| Formula | Symmetry | Theory | Remark | Result |
|---|---|---|---|---|
| HfSeH2 | R3m, #160 | vdW-DF3-opt1 | doubtful | hole mass (harmonic mean over directions) 0.566 m_e |
| SrH2PbO2Cl2 | Cm, #8 | LAK | - | hole mass (harmonic mean over directions) 2.109 m_e |
| IrAuSe2 | R-3m, #166 | DFT-PBEsol | - | hole mass (harmonic mean over directions) 0.662 m_e; shear modulus (Hill average) 28.98 GPa; Young's modulus (Hill average) 79.83 GPa; elastic constant C11 139.1 GPa; elastic constant C12 62.67 GPa |
| La8Se3S9 | Pm, #6 | N12 | - | hole mass (harmonic mean over directions) 0.620 m_e; energy of mixing from La2S3 and La2Se3 in the Pnma structure 5.047 meV/atom |
| CaZnP | C2/m | r2SCAN+rVV10 | - | hole mass (harmonic mean over directions) 0.858 m_e |
| Zn2Cd3MgO6 | P3m1, #156 | DFT-r2SCAN | - | hole mass (harmonic mean over directions) 0.517 m_e |
| Sr4Sb2O | I4mm, #107 | PBEsol+D3 | doubtful | hole mass (harmonic mean over directions) 0.275 m_e; shear modulus (Hill average) 30.64 GPa; Young's modulus (Hill average) 75.94 GPa; elastic constant C11 104.8 GPa; elastic constant C12 23.57 GPa |
| CuNaSe | P63/mmc, #194 | DFT-PBEsol | doubtful: the gap is so narrow that the bands may be inverted | hole mass (harmonic mean over directions) 0.110 m_e |
| KSeO2H | P21/m, #11 | MGGAC | doubtful | hole mass (harmonic mean over directions) 2.681 m_e |
| Rb2SbF5 (rubidium pentafluoroantimonate(III)) | Cmcm, #63 | DFT-PBEsol | doubtful | hole mass (harmonic mean over directions) 7.574 m_e |
| AlInBeSe4 | I-4, #82 | mTASK | - | hole mass (harmonic mean over directions) 0.503 m_e |
| BaSr3Sb2O | I4mm | DFT-r2SCAN | - | hole mass (harmonic mean over directions) 0.298 m_e |
| ZnCdAl2Ga2O8 | C2/m | HISS | doubtful | hole mass (harmonic mean over directions) 1.404 m_e |
| SnPb2MgTe4 | P2/m, #10 | DFT-r2SCAN | - | hole mass (harmonic mean over directions) 0.066 m_e |
| PtLi2S2 | Cmc21, #36 | DFT-PBEsol | - | hole mass (harmonic mean over directions) 0.912 m_e; shear modulus (Hill average) 13.82 GPa; Young's modulus (Hill average) 37.86 GPa; Poisson's ratio (Hill average) 0.370; longitudinal speed of sound in a polycrystal 3.435 km/s |
| CaH4Se2Br2 | C2/m, #12 | vdW-DF-cx | - | hole mass (harmonic mean over directions) 0.957 m_e |